Calculated properties

DFT-LDA gives AuSe (P6₃mc, hexagonal) a D(E) averaged from about 0.2 eV below to about 0.2 eV above E_F of 0.709 states/eV per atom.
DFT (PBE) gives GaTaSe4 (Cmmm) (on the lattice of CrTaSe4) a D(E) averaged from about 0.2 eV below to about 0.2 eV above E_F of 0.211 states/eV per atom.